Simulation summary

crystal & system & method & remark & energy of the initial state relative to the neutral site alone and H2S in the gas [eV] \\
\hline
regular Si-Si bond near the SiO$_{2}$/Si(001) interface (model 3) & 1.6 Å into the Si from interface 1, total charge 0, reaction: Si-Si + H2S → Si-SH + H-Si & r²SCAN & one path at one site in one model; an end point may not be fully relaxed; not checked against measurements & 0.76 \\